Calculated properties

Au₆Ag₅In (Immm, orthorhombic); r2SCAN meta-GGA; volume 17.7 Å³ per atom
scheelite-type calcium molybdate, Lu substitutional on Ca, 25% Lu doping; PBEsol+U; net spin moment of the cell 1 μB; largest spin moment on one atom 0.532 μB
ordered InTe₀.₅S₀.₅ (Pmn2₁, orthorhombic), (110)-oriented surface, 15.6 Å thick layer; HSE06 hybrid DFT; calculated smallest direct gap 1.658 eV
W₂MoS₄Te₂ (Cm, monoclinic), 2D slab, 2-layer-thick film; HSE06+D3; calculated band gap 0.92 eV
TiPt₃Se₈ (P3̄m1, trigonal); MS0; density of states within about 0.4 eV of the Fermi level 0.197 states/eV per atom
Al₃Ga₃N₅P (P1, triclinic); LAK; onset of strong absorption (10 per μm) 4.523 eV; reflectance at 589 nm 16.71 %; refractive index at 589 nm 2.383; extinction coefficient at 589 nm 0.000; refractive index at 193 nm 2.825; extinction coefficient at 193 nm 1.159
Sr₂NiSi₃ (Pmm2, orthorhombic), neutral Si-on-Ni antisite defect, 24-atom simulation cell; AM05; density of states within about 0.4 eV of the Fermi level 0.447 states/eV per atom
TiMo₂ (I4/mmm, tetragonal), Hf substitutional on Ti, sublattice concentration 1/9; N12; density of states within about 0.4 eV of the Fermi level 0.892 states/eV per atom
LaRh₆Ge₃As (P6̄m2, hexagonal), Bi substitutional on Ge, sublattice concentration 1/9; HSEsol; density of states within about 0.4 eV of the Fermi level 0.271 states/eV per atom
Ba4SrZn5 (P4/mmm); r2SCAN meta-GGA; formation energy -0.16 eV per atom
Cd₂ZnS₂Te (Imm2, orthorhombic), (010)-oriented surface, 6.3 Å thick layer; DFT (PBEsol); calculated smallest direct gap 0.998 eV
Nb₂CP (P6₃/mmc, hexagonal), neutral P vacancy, 32-atom simulation cell; rSCAN; density of states within about 0.4 eV of the Fermi level 0.361 states/eV per atom